Computed values

Compound, Symmetry, Case, Theory, Remark, Result
NbP2Ta, "Cc, no. 9", -, r2SCAN meta-GGA, doubtful: it includes the strain energy of another functional's geometry, energy relative to the Pc ordering 0.127 meV per atom
γ-triphosphorus pentanitride, "Imm2, no. 44", "(001) biaxial strain, ε = -1.2%", DFT (PBEsol), -, longest N bond length in the first coordination shell 1.733 Å; strain component in the direction normal to (001) 0.385 %